With RPBE on rescaled rev-vdW-DF2 geometries, we obtain for Pt in place of one Rh atom 1.8 Å below the Rh(100) surface (remark: the same calculation in rev-vdW-DF2 missed its lab check on pure metals) a substitution energy of Pt for Rh relative to bulk Pt and bulk Rh of 0.00 eV and an E_segr from a like site at 3.7 Å depth to this site (negative if exothermic) of 0.07 eV.